Simulation summary

When a Ga atom (bonded to 4 O at 1.83 to 1.86 Å) in melt-quenched amorphous InGaZnO4 (quench rate 270 K/ps) (quenched, defect-free, sample ID 8) is calculated with HSE06 on r2SCAN geometries (remark: such values missed their lab check; a learned potential made the glass), the nuclear quadrupole coupling constant C_Q of ⁷¹Ga is -20.1 MHz.